Computed values

| Crystal | Symmetry | System | Theory | Calculated bandgap energy [eV] |
|---|---|---|---|---|
| GeSi6C | R3m | +2.4% uniaxial strain along [1-100], other dimensions held | DFT (r2SCAN) | 0.00 |